crystal, system, functional, remark, core-level Sn 3d5/2 binding-energy shift (relative to Sn bonded to 4 N in gaseous Sn(NMe2)4) [eV]
(101) surface of α-cristobalite SiO2 with a single-silanol density of 4.9 nm⁻², "Sn atom (in C4H13N2OSn; bonded to O and 2 N, and to O of the surface) of the adsorbed product of the step O-Sn(NMe2)3* + H2O → O-Sn(NMe2)2(OH)* + HNMe2 (earlier: Sn(NMe2)4 binds at O-H and loses NMe2 as HNMe2), coverage 0.61 × 10¹⁴ cm⁻²", HSE06 ΔSCF on r2SCAN+rVV10 geometries, not checked against measurements; the product may have lower forms, 1.37